DFT results

* Zr2B (space group R-3m, #166): WC density of states N(E) averaged over approximately E_F ± 0.4 eV 0.696 states/eV per atom
* dichromium boride (space group I4/mcm, #140): r²SCAN+rVV10 formation enthalpy -0.2 eV/atom
* Co3Ni3Pt2 (space group Pmmn, #59), 2/2 superlattice: HSE06 hybrid DFT theoretical band gap 0.0 eV
* Ba2Co3Rh3Pb4 (space group P6/mmm, #191), 1/1 superlattice: PBEsol+DMFT largest persistent d-electron local moment in the paramagnet 0.650 μB, maximum equal-time d-shell moment 1.442 μB, quasiparticle mass enhancement factor m*/m_b 2.214